r2SCAN+rVV10 predicts that AuI2Cl (I4/mcm) (no spin) has an E<sub>f</sub> of -0.15 eV/atom. r2SCAN+rVV10 gives YNi<sub>2</sub>Zn<sub>3</sub> (P6/mmm) an E<sub>f</sub> of -0.40 eV/atom. r2SCAN predicts that KHg(CO<sub>3</sub>)F (P-6) has a density of 4.94 g/cm3, an energy relative to competing phases of -35 meV per atom and a crystal binding energy relative to isolated atoms of 4.22 eV/atom. r2SCAN predicts that β-zirconium monosilicide (Cmcm) has a degree of current spin polarization (negative when minority-spin dominated) of 0.0 %. r2SCAN gives La<sub>3</sub>Lu (I4/mmm) a density of 7.01 g/cm3, a crystal binding energy relative to isolated atoms of 3.99 eV/atom and a N(E<sub>F</sub>) of 1.41 per eV per atom. HSE06 gives RhI<sub>2</sub>Cl (Cmc2<sub>1</sub>) a computed band gap of 1.89 eV. r2SCAN+rVV10 predicts that Ag2ZrBr6 (P-31m) has an E<sub>f</sub> of -1.05 eV/atom. HSE06 gives BaLaSbSe (F-43m) a computed smallest direct gap of 0.76 eV. the Bethe-Salpeter equation (on r2SCAN's bands) gives TlSnBrF<sub>2</sub> (Ima2) a lowest singlet exciton binding energy from the Bethe–Salpeter equation of 0.633 eV, a splitting between the lowest singlet and the lowest bright exciton of 0.000 meV, a total oscillator strength per unit volume of the lowest-energy bright exciton of 7.13 per nm³, a f<sub>osc</sub> (first bright exciton, optimal polarization) of 21.4 per nm³ and an exciton singlet–triplet splitting of 451.5 meV. r2SCAN, averaged at 300 K predicts that NaSrYWO6 (F-43m) has an average effective mass of holes of 2.34 m_e. r2SCAN gives KFeZnAs<sub>2</sub> (I-4m2) a net magnetization of 0.00 μB per atom. r2SCAN gives Li<sub>2</sub>IrGa (F-43m) an rms Fermi velocity of 9.23 10⁵ m/s. r2SCAN predicts that KLaPdO<sub>3</sub> (C2/m) has a density of 5.74 g/cm3, an energy relative to competing phases of -15 meV per atom and a crystal binding energy relative to isolated atoms of 5.08 eV/atom. r2SCAN predicts that PbTiGeO<sub>5</sub> (C2/c) has a mean atomic volume of 13.0 Å^3/atom. r2SCAN gives KZr<sub>2</sub>Te<sub>3</sub> (P-6m2) a mean atomic volume of 29.2 Å^3/atom. r2SCAN predicts that ScTiN<sub>2</sub> (R-3m) has a mean atomic volume of 10.3 Å^3/atom. HSE06 gives RbNbSe<sub>2</sub> (P6<sub>3</sub>/mmc) an E<sub>f</sub> of -1.09 eV/atom. RPBE gives RbKSn<sub>4</sub> (Cm) (compare: mixture) a RPBE equilibrium volume of 38.92 Å^3/atom and an energy of formation E<sub>f</sub> at the RPBE level of -0.166 eV/atom. HSE06 gives Li<sub>4</sub>Ca<sub>3</sub>Si<sub>2</sub>N<sub>6</sub> (C2/m) a computed smallest direct gap of 3.60 eV. anisotropic Eliashberg theory in PBEsol predicts that Nb<sub>3</sub>GaB<sub>4</sub> (P-6m2) has a superconducting critical temperature T<sub>c</sub> (anisotropic Migdal–Eliashberg) of 0.3 K. r2SCAN gives cubic yttrium oxyfluoride (F-43m) a net magnetization of 0.00 μB per atom. Boltzmann equation in r2SCAN predicts that Li<sub>2</sub>MgPdO<sub>3</sub> (Pmmm) (temperature: 300) has an isotropic average of the lattice thermal conductivity tensor at room temperature (Boltzmann transport, r2SCAN meta-GGA) of 12.03 W/(m K), a mode-averaged phonon linewidth normalized by frequency at room temperature with the r2SCAN meta-GGA of 1.9 % and an off-diagonal fraction κ<sub>OD</sub>/κ<sub>L</sub> at room temperature (BTE, r2SCAN) of 4 %. the Bethe-Salpeter equation for an X-ray absorption spectrum (on r2SCAN's bands) predicts that H<sub>2</sub>OF<sub>3</sub> (C2) has a Bethe–Salpeter O 1s photoabsorption cross section at the lowest-energy peak of 7.096 Mb. r2SCAN+rVV10 gives Zr<sub>2</sub>BiN (P6<sub>3</sub>/mmc) a mean atomic volume of 18.1 Å^3/atom.